a-InGaZnO4, O atom (bonded to 1 In, 1 Ga and 2 Zn; 3.18 Å from the defect) at an O vacancy (charge +2; the missing O was bonded to 1 Ga and 2 Zn; nearest metals Zn at 2.0 Å, Zn at 2.0 Å, Ga at 2.6 Å, Ga at 2.9 Å and In at 3.7 Å) by LAK on r²SCAN geometries (remark: such values missed their lab check; a learned potential made the glass; includes a lasting rearrangement of the glass) -> C_Q (e²qQ/h) of ¹⁷O -3.04 MHz
amorphous In-Ga-Zn oxide (In:Ga:Zn = 2:1:2), O atom (bonded to 1 In, 1 Ga and 1 Zn; 2.81 Å from the defect) at an O vacancy holding one H (charge -1; as H on metal; the missing O was bonded to 2 In, 1 Ga and 1 Zn; nearest metals Zn at 1.9 Å, In at 2.0 Å, In at 2.5 Å, Ga at 2.6 Å and Zn at 3.2 Å) by LAK on r²SCAN geometries (remark: such values missed their lab check; a learned potential made the glass; metals trap two of the electrons, and in HSE06 such forms are almost never as stable as charge +1) -> C_Q (e²qQ/h) of ¹⁷O 4.49 MHz